{"formula": "Pca2_1 HfO2 (001) slab in vacuum (6 cation layers)", "case": "polar axis c, 1×2 cell, with 2 × (OH⁻ added on the positive face and H⁺ added on the negative face), doped with 1 Al for Hf and 1 interstitial H per 52 Å² cell, dopants in the outermost cation layer at the polarization's negative face", "xc": "r2SCAN+rVV10", "remark": "not checked against measurements", "avg. effective CN of Al": 4.7, "average bond length around aluminum [angstrom]": 1.864, "⟨q_Bader⟩ of Al [e]": 2.50, "shortest Al–H distance [angstrom]": 3.19, "mean change in the vectors of bonds distant from the dopant sites [angstrom]": 0.01}